Calculated properties

formula; space group; system; functional; calculated band gap Eg [eV]; measured
Pd₂Nb₅Hf; #71; -1% biaxial strain in the (100) plane; DFT-HSE06; 0.00; -
ZnFe₃; #123; -; DFT-HSE06; 0.00; -
LaCsS₂; #166; on the lattice of CsErS2; DFT-r2SCAN; 2.48; -
delafossite LaCuO2; R-3m; -2.4% biaxial strain in the (0001) plane; r2SCAN+D3(BJ)-ATM+SOC; 2.86; -
BaSrPI; R3m; -; DSH; 2.75; -
ordered Si₀.₅Ge₀.₅; #51; -; DFT-HSE06; 0.95; Si0.5Ge0.5 (alloy, amorphous): optical gap = 1.43 eV (film, hydrogenated a-Si,Ge:H, about 50 at.% Ge, magnetron sputtered, Tauc plot)
KCsSe; #216; on the lattice of CsKS; DD-RSH-CAM; 3.91; -
Al₃InN₃As; #160; +1.5% biaxial strain in the (0001) plane; HSE12s+SOC; 0.00; -
SbBP₂; #156; -; SCAN; 0.00; -
ordered ZrTaSe₀.₇₅S₀.₂₅; #107; on the lattice of Ti4Ta4Se3S; HSE06+D3(BJ); 0.00; -
AlZn₂PdPt₂Ti₃; #38; -; DFT-HSE06; 0.00; -
TiO2; Pca21; on the lattice of HfO2; DFT-HSE06; 3.49; unstrained TiO2 (phase not stated): band gap = 3.0 eV (298 K)